Calculations on subsurface interstitial H under the stepped Ir(211) surface (the most weakly bound atom of an adsorbed layer of 9.6 H atoms/nm² (7 per cell), with the others left on the surface, most stable site up to 2.15 Å deep) with RPBE on rescaled rev-vdW-DF2 geometries (remark: the same calculation in rev-vdW-DF2 missed its lab check on pure metals) yield a ΔE vs. H(ads) of 1.28 eV.
Calculations on interstitial hydrogen in the subsurface region of stepped Mo(321) (least strongly bound atom of the H adlayer (10.8 nm⁻², 6 per cell), lowest-energy site at a depth of up to 2.15 Å, other adatoms remaining on the surface) with rev-vdW-DF2 (remark: this method missed its lab check on pure metals) yield a ΔE vs. H(ads) of 1.08 eV.